Relaxed structures from a DFT study of these cases:
- HfCl4 adsorbed on a full inhibitor layer of (dimethylamino)trimethylsilane (bound by SiMe3(NMe2) → SiC4H12N* + CH3*; 1.1 per nm²) on bare WC(0001), ending in W
- the reaction HfCl4 → HfCl3* + Cl* at a full inhibitor layer of (dimethylamino)trimethylsilane (bound by SiMe3(NMe2) → SiC4H12N* + CH3*; 1.1 per nm²) on bare WC(0001), ending in W

They can include metastable forms and reference structures, such as a clean host or a free molecule. Learned potentials proposed many of the starting structures, and made any amorphous part.

A slab (C41Cl4H15HfNSiW48), relaxed in r2SCAN+rVV10 with the first 36 atoms held:
111
Lattice="10.0706 0 0 -5.0353 8.7213 0 0 0 27.5" pbc="T T F"
W 0 0 6
W 5.035 0 6
W 2.518 1.454 6
W 7.553 1.454 6
W 0 2.907 6
W 5.035 2.907 6
W -2.518 4.361 6
W 2.518 4.361 6
W 0 5.814 6
W 5.035 5.814 6
W -2.518 7.268 6
W 2.518 7.268 6
C 1.679 0 7.416
C 6.714 0 7.416
C -0.839 1.454 7.416
C 4.196 1.454 7.416
C 1.679 2.907 7.416
C 6.714 2.907 7.416
C -0.839 4.361 7.416
C 4.196 4.361 7.416
C -3.357 5.814 7.416
C 1.679 5.814 7.416
C -0.839 7.268 7.416
C 4.196 7.268 7.416
W 0 0 8.833
W 5.035 0 8.833
W 2.518 1.454 8.833
W 7.553 1.454 8.833
W 0 2.907 8.833
W 5.035 2.907 8.833
W -2.518 4.361 8.833
W 2.518 4.361 8.833
W 0 5.814 8.833
W 5.035 5.814 8.833
W -2.518 7.268 8.833
W 2.518 7.268 8.833
C 9.229 1.453 10.248
C 4.196 7.267 10.25
C 1.682 0.002 10.252
C 6.712 0 10.255
C 4.194 1.456 10.259
C 1.679 2.907 10.257
C 6.711 2.909 10.257
C -0.839 4.362 10.254
C 4.199 4.358 10.259
C -3.355 5.814 10.256
C 1.678 5.813 10.253
C -0.839 7.27 10.254
W 5.029 0.004 11.671
W 2.516 1.458 11.676
W 7.546 1.455 11.664
W 0.001 2.906 11.661
W 5.035 2.909 11.684
W -2.516 4.363 11.674
W 2.52 4.358 11.677
W 0.002 5.818 11.67
W 5.04 5.811 11.666
W -2.516 7.269 11.666
W 2.516 7.265 11.663
W -5.033 8.719 11.657
C 1.686 0.01 13.094
C 9.214 1.432 13.075
C 4.178 1.47 13.134
C 1.664 2.897 13.13
C 6.692 2.906 13.119
C -0.801 4.369 13.091
C 4.235 4.367 13.119
C 1.653 5.818 13.103
C 6.702 5.815 13.12
C -0.834 7.255 13.109
C 4.203 7.255 13.086
C 1.674 8.719 13.101
W -2.501 4.368 14.444
W 2.523 4.375 14.434
W -2.495 7.294 14.44
W 2.539 7.25 14.447
W -5.029 8.715 14.415
W 5.009 0 14.455
W 2.513 1.43 14.536
W 7.555 1.436 14.452
W -0.076 2.874 14.452
W 5.039 2.93 14.54
W 0.007 5.791 14.527
W 5.03 5.863 14.528
C 1.659 8.695 16.056
H 4.57 2.266 16.497
H 2.119 7.77 16.501
H 0.607 8.659 16.485
H 7.169 0.804 16.623
Si 6.153 4.43 16.627
N 5.239 6.01 16.786
H -2.974 7.076 16.762
Cl -0.637 2.434 16.958
Hf 1.421 3.645 16.978
H -4.454 8.076 16.967
Cl 2.398 1.329 17.106
Cl 0.16 5.81 17.136
C 5.104 2.967 17.183
H 3.311 5.371 17.241
C -3.979 7.119 17.221
H 5.787 2.315 17.736
C 4.066 6.034 17.656
H 3.642 7.043 17.675
H 4.321 3.294 17.869
H -2.055 5.309 18.146
C 7.246 4.546 18.172
H -3.815 7.104 18.306
H 7.708 3.594 18.413
H 4.304 5.731 18.681
H 6.531 4.781 18.97
Cl 2.108 3.92 19.269

A slab (C41Cl4H15HfNSiW48), relaxed in r2SCAN+rVV10 with the first 36 atoms held:
111
Lattice="10.0706 0 0 -5.0353 8.7213 0 0 0 27.5" pbc="T T F"
W 0 0 6
W 5.035 0 6
W 2.518 1.454 6
W 7.553 1.454 6
W 0 2.907 6
W 5.035 2.907 6
W -2.518 4.361 6
W 2.518 4.361 6
W 0 5.814 6
W 5.035 5.814 6
W -2.518 7.268 6
W 2.518 7.268 6
C 1.679 0 7.416
C 6.714 0 7.416
C -0.839 1.454 7.416
C 4.196 1.454 7.416
C 1.679 2.907 7.416
C 6.714 2.907 7.416
C -0.839 4.361 7.416
C 4.196 4.361 7.416
C -3.357 5.814 7.416
C 1.679 5.814 7.416
C -0.839 7.268 7.416
C 4.196 7.268 7.416
W 0 0 8.833
W 5.035 0 8.833
W 2.518 1.454 8.833
W 7.553 1.454 8.833
W 0 2.907 8.833
W 5.035 2.907 8.833
W -2.518 4.361 8.833
W 2.518 4.361 8.833
W 0 5.814 8.833
W 5.035 5.814 8.833
W -2.518 7.268 8.833
W 2.518 7.268 8.833
C 1.679 0.001 10.254
C 6.714 0 10.259
C 9.226 1.449 10.256
C 4.193 1.456 10.257
C 1.682 2.909 10.256
C 6.712 2.906 10.258
C -0.838 4.365 10.25
C 4.201 4.359 10.26
C -3.355 5.812 10.256
C 1.681 5.815 10.254
C -0.842 7.271 10.252
C 4.196 7.266 10.255
W 5.027 0.006 11.664
W 2.514 1.46 11.672
W 7.543 1.451 11.674
W 0.004 2.908 11.653
W 5.036 2.906 11.68
W -2.514 4.361 11.671
W 2.526 4.362 11.674
W 0.003 5.824 11.664
W 5.041 5.809 11.668
W -2.52 7.268 11.665
W 2.517 7.265 11.67
W 5.035 8.713 11.666
C 1.68 0.01 13.103
C 9.199 1.41 13.097
C 4.168 1.464 13.119
C 1.684 2.921 13.123
C 6.69 2.899 13.124
C -0.797 4.397 13.074
C 4.238 4.366 13.118
C 1.655 5.817 13.106
C 6.706 5.807 13.12
C 4.201 7.247 13.106
C -0.842 7.259 13.097
C 1.67 8.717 13.11
W -0.038 2.896 14.39
W -2.497 4.344 14.437
W -2.505 7.291 14.444
W -5.024 8.7 14.441
W -0.043 8.714 14.436
W 2.506 1.441 14.528
W 7.518 1.441 14.501
W 5.025 2.921 14.526
W 2.551 4.41 14.465
W 0.003 5.8 14.511
W 5.055 5.854 14.537
W 2.529 7.243 14.458
C 1.556 8.665 16.074
Cl -0.751 1.522 16.335
H 0.488 8.547 16.448
H 4.453 2.254 16.451
H 2.059 7.741 16.486
Si 6.145 4.318 16.594
H 6.96 0.748 16.728
H -2.783 6.868 16.739
Hf 1.187 3.638 16.822
N 5.361 5.938 16.834
Cl 2.281 1.389 17.075
C 5.013 2.925 17.146
Cl 0.083 5.865 17.097
H -4.158 7.945 17.151
C -3.745 6.948 17.287
H 3.402 5.399 17.353
H 5.63 2.237 17.73
C 4.196 6.041 17.718
H 3.83 7.074 17.711
H 4.224 3.32 17.788
H 7.927 3.224 17.961
C 7.408 4.183 18.003
H -1.928 4.976 18.056
H -3.489 6.81 18.345
H 4.443 5.763 18.749
H 6.804 4.192 18.919
Cl 1.913 3.947 19.123

A slab (C41Cl4H15HfNSiW48), relaxed in r2SCAN+rVV10 with the first 36 atoms held:
111
Lattice="10.0706 0 0 -5.0353 8.7213 0 0 0 27.5" pbc="T T F"
W 0 0 6
W 5.035 0 6
W 2.518 1.454 6
W 7.553 1.454 6
W 0 2.907 6
W 5.035 2.907 6
W -2.518 4.361 6
W 2.518 4.361 6
W 0 5.814 6
W 5.035 5.814 6
W -2.518 7.268 6
W 2.518 7.268 6
C 1.679 0 7.416
C 6.714 0 7.416
C -0.839 1.454 7.416
C 4.196 1.454 7.416
C 1.679 2.907 7.416
C 6.714 2.907 7.416
C -0.839 4.361 7.416
C 4.196 4.361 7.416
C -3.357 5.814 7.416
C 1.679 5.814 7.416
C -0.839 7.268 7.416
C 4.196 7.268 7.416
W 0 0 8.833
W 5.035 0 8.833
W 2.518 1.454 8.833
W 7.553 1.454 8.833
W 0 2.907 8.833
W 5.035 2.907 8.833
W -2.518 4.361 8.833
W 2.518 4.361 8.833
W 0 5.814 8.833
W 5.035 5.814 8.833
W -2.518 7.268 8.833
W 2.518 7.268 8.833
C 9.229 1.453 10.248
C 4.196 7.267 10.25
C 1.683 0.002 10.253
C 6.712 0 10.255
C 4.194 1.456 10.259
C 1.68 2.907 10.257
C 6.711 2.908 10.257
C -0.838 4.363 10.253
C 4.199 4.358 10.258
C -3.355 5.814 10.256
C 1.678 5.813 10.253
C -0.839 7.271 10.254
W 5.029 0.004 11.672
W 2.516 1.458 11.676
W 7.546 1.455 11.663
W 0.002 2.906 11.66
W 5.035 2.908 11.683
W -2.516 4.363 11.673
W 2.52 4.358 11.677
W 0.003 5.818 11.67
W 5.04 5.811 11.666
W -2.516 7.269 11.667
W 2.516 7.265 11.664
W -5.033 8.719 11.657
C 1.685 0.009 13.095
C 9.214 1.433 13.075
C 4.178 1.469 13.134
C 1.663 2.899 13.13
C 6.692 2.905 13.117
C -0.801 4.37 13.09
C 4.234 4.366 13.118
C 1.654 5.819 13.104
C 6.702 5.814 13.12
C -0.835 7.255 13.11
C 4.204 7.255 13.087
C 1.674 8.718 13.101
W -2.5 4.363 14.44
W 2.524 4.377 14.435
W -2.497 7.293 14.442
W -5.03 8.717 14.415
W 5.009 0 14.455
W 2.512 1.433 14.535
W 7.555 1.435 14.451
W -0.076 2.875 14.452
W 5.037 2.93 14.539
W 0.006 5.792 14.527
W 5.033 5.864 14.529
W 2.541 7.25 14.451
C 1.661 8.697 16.059
H 4.538 2.287 16.476
H 2.121 7.773 16.505
H 0.61 8.665 16.488
H 7.173 0.806 16.623
Si 6.179 4.41 16.63
H -2.881 7.016 16.704
N 5.296 6.01 16.783
Cl -0.628 2.44 16.961
Hf 1.426 3.659 16.976
H -4.33 8.062 16.963
Cl 2.398 1.338 17.106
Cl 0.155 5.82 17.134
C 5.084 2.975 17.167
C -3.876 7.092 17.192
H 3.357 5.438 17.295
H 5.73 2.299 17.734
C 4.139 6.09 17.672
H 3.747 7.113 17.669
H 4.3 3.328 17.839
C 7.252 4.479 18.194
H -1.981 5.167 18.165
H -3.666 7.063 18.269
H 7.619 3.492 18.461
H 4.388 5.811 18.7
H 6.551 4.795 18.976
Cl 2.14 3.965 19.254

A slab (C41H15NSiW48), relaxed in r2SCAN+rVV10 with the first 36 atoms held:
106
Lattice="10.0706 0 0 -5.0353 8.7213 0 0 0 27.5" pbc="T T F"
W 0 0 6
W 5.035 0 6
W 2.518 1.454 6
W 7.553 1.454 6
W 0 2.907 6
W 5.035 2.907 6
W -2.518 4.361 6
W 2.518 4.361 6
W 0 5.814 6
W 5.035 5.814 6
W -2.518 7.268 6
W 2.518 7.268 6
C 1.679 0 7.416
C 6.714 0 7.416
C -0.839 1.454 7.416
C 4.196 1.454 7.416
C 1.679 2.907 7.416
C 6.714 2.907 7.416
C -0.839 4.361 7.416
C 4.196 4.361 7.416
C -3.357 5.814 7.416
C 1.679 5.814 7.416
C -0.839 7.268 7.416
C 4.196 7.268 7.416
W 0 0 8.833
W 5.035 0 8.833
W 2.518 1.454 8.833
W 7.553 1.454 8.833
W 0 2.907 8.833
W 5.035 2.907 8.833
W -2.518 4.361 8.833
W 2.518 4.361 8.833
W 0 5.814 8.833
W 5.035 5.814 8.833
W -2.518 7.268 8.833
W 2.518 7.268 8.833
C 6.715 0.001 10.258
C 4.198 1.457 10.257
C 9.228 1.452 10.254
C 1.68 2.909 10.253
C 6.711 2.909 10.261
C -0.842 4.362 10.253
C 4.2 4.359 10.262
C 1.681 5.814 10.253
C 6.712 5.813 10.26
C -0.84 7.27 10.253
C 4.197 7.265 10.257
C -3.357 8.72 10.253
W 5.035 0.003 11.667
W 2.517 1.455 11.662
W 7.55 1.456 11.673
W 0 2.907 11.659
W 5.037 2.91 11.682
W 2.523 4.361 11.67
W 7.549 4.362 11.676
W 0.002 5.818 11.661
W 5.036 5.811 11.679
W -2.522 7.267 11.667
W 2.521 7.265 11.668
W 5.033 8.717 11.666
C 1.673 0 13.095
C 9.23 1.446 13.1
C 4.192 1.458 13.105
C 1.675 2.907 13.095
C 6.7 2.907 13.132
C -0.819 4.361 13.083
C 4.206 4.366 13.144
C 1.675 5.812 13.097
C 6.693 5.814 13.132
C -0.84 7.266 13.095
C 4.201 7.254 13.113
C 1.68 8.72 13.111
W 0.007 0.007 14.445
W 2.512 1.447 14.44
W -0.003 2.903 14.443
W 2.482 4.36 14.446
W -0.008 5.794 14.443
W -2.493 7.291 14.446
W 7.573 1.455 14.474
W 5.01 2.895 14.525
W -2.485 4.362 14.461
W 2.519 7.253 14.461
W -0.031 8.715 14.462
W 5.019 5.843 14.558
C 1.664 8.712 16.061
H 4.48 2.151 16.535
H 2.139 7.797 16.513
H 0.626 8.703 16.511
H 7.223 0.841 16.574
Si 6.035 4.301 16.578
N 5.098 5.825 16.891
H -3.202 6.985 17.054
C 5.024 2.837 17.233
H 3.185 4.964 17.18
H 5.359 7.875 17.304
C 5.868 6.922 17.492
H -1.813 5.098 17.557
C 3.843 5.704 17.639
H 3.323 6.664 17.627
H 5.715 2.191 17.781
H 8.014 3.363 17.755
C 7.514 4.332 17.77
H 4.237 3.182 17.904
H 5.97 6.779 18.577
H 4.036 5.428 18.685
H 7.103 4.502 18.774

A slab (C41Cl4H15HfNSiW48), relaxed in r2SCAN+rVV10 with the first 36 atoms held:
111
Lattice="10.0706 0 0 -5.0353 8.7213 0 0 0 27.5" pbc="T T F"
W 0 0 6
W 5.035 0 6
W 2.518 1.454 6
W 7.553 1.454 6
W 0 2.907 6
W 5.035 2.907 6
W -2.518 4.361 6
W 2.518 4.361 6
W 0 5.814 6
W 5.035 5.814 6
W -2.518 7.268 6
W 2.518 7.268 6
C 1.679 0 7.416
C 6.714 0 7.416
C -0.839 1.454 7.416
C 4.196 1.454 7.416
C 1.679 2.907 7.416
C 6.714 2.907 7.416
C -0.839 4.361 7.416
C 4.196 4.361 7.416
C -3.357 5.814 7.416
C 1.679 5.814 7.416
C -0.839 7.268 7.416
C 4.196 7.268 7.416
W 0 0 8.833
W 5.035 0 8.833
W 2.518 1.454 8.833
W 7.553 1.454 8.833
W 0 2.907 8.833
W 5.035 2.907 8.833
W -2.518 4.361 8.833
W 2.518 4.361 8.833
W 0 5.814 8.833
W 5.035 5.814 8.833
W -2.518 7.268 8.833
W 2.518 7.268 8.833
C 1.68 0.001 10.254
C 6.714 0 10.258
C 9.226 1.449 10.256
C 4.192 1.456 10.257
C 1.682 2.909 10.256
C 6.712 2.906 10.258
C -0.838 4.364 10.25
C 4.201 4.359 10.259
C -3.355 5.812 10.256
C 1.681 5.815 10.254
C -0.842 7.271 10.252
C 4.196 7.266 10.254
W 5.027 0.005 11.664
W 2.514 1.46 11.672
W 7.544 1.451 11.673
W 0.003 2.908 11.654
W 5.036 2.906 11.68
W -2.514 4.36 11.67
W 2.526 4.362 11.674
W 0.003 5.824 11.664
W 5.042 5.809 11.668
W -2.519 7.267 11.665
W 2.518 7.266 11.67
W 5.035 8.713 11.666
C 1.68 0.009 13.103
C 9.2 1.41 13.096
C 4.167 1.464 13.12
C 1.684 2.921 13.122
C 6.69 2.898 13.124
C -0.795 4.394 13.074
C 4.239 4.366 13.116
C 1.654 5.818 13.106
C 6.707 5.807 13.121
C 4.202 7.247 13.106
C -0.842 7.258 13.097
C 1.67 8.718 13.111
W -0.037 2.897 14.39
W -2.496 4.343 14.437
W -2.506 7.289 14.445
W -5.022 8.699 14.44
W -0.042 8.714 14.437
W 2.508 1.441 14.528
W 7.52 1.442 14.5
W 5.026 2.92 14.526
W 2.552 4.409 14.464
W 0.004 5.799 14.511
W 5.055 5.854 14.538
W 2.529 7.243 14.458
C 1.56 8.666 16.075
Cl -0.751 1.524 16.331
H 4.456 2.254 16.448
H 0.491 8.542 16.447
H 2.061 7.737 16.48
Si 6.148 4.318 16.593
H 6.963 0.737 16.741
H -2.782 6.87 16.735
Hf 1.191 3.635 16.822
N 5.362 5.938 16.832
Cl 2.281 1.386 17.073
C 5.015 2.925 17.144
Cl 0.086 5.865 17.097
H -4.158 7.945 17.148
C -3.744 6.948 17.283
H 3.405 5.397 17.355
H 5.633 2.236 17.727
C 4.198 6.042 17.718
H 3.831 7.073 17.708
H 4.225 3.319 17.786
H 7.927 3.226 17.966
C 7.41 4.186 18.003
H -1.924 4.977 18.052
H -3.486 6.81 18.341
H 4.448 5.766 18.749
H 6.806 4.2 18.919
Cl 1.912 3.948 19.125
